Computed values

| Formula | System | Functional | Remark | Solution energy (taking up rock-salt MgO and giving off corundum) [eV per Mg] | Δ(E_vac,near − E_vac,far) on doping (faces near to and far from the dopants) [eV] |
|---|---|---|---|---|---|
| unsupported (0001) slab of corundum-type α-Al2O3 (space group R-3c) containing 7 cation layers | orientation referred to a 4.8 × 4.8 × 13.0 Å cell, 2×2 in-plane repeat, clean slab, 2 Mg replacing Al and 1 O vacancy per 78 Å² lateral cell, dopants at the surface cation layer | r²SCAN on r²SCAN+rVV10 geometries | not checked against measurements | 1.094 | -1.19 |